First-principles data

PBEsol ΔSCF on r2SCAN+rVV10 geometries predicts that a surface Ir atom (bonded to O and 9 Ir, and to B of the adsorbate; 1.1 Å below the adsorbate-free surface's top heavy atom) beside intact adsorbed BH3 on Ir(111)-(2×2) with 0.25 ML of O in fcc sites (0.98 nm⁻² coverage) (remark: its lab check passed, but had no case like this; at best metastable, as a reacted form is lower) has an Ir 4f7/2 core-level binding energy relative to E_F (calibrated against one experimental peak) of 60.86 eV and a ΔBE(Ir 4f7/2) vs. the substrate peak of 0.05 eV.